Within r²SCAN+rVV10, CaFrP [P4/nmm, No. 129] is found to have a distance to the next valence band of 0.00 eV.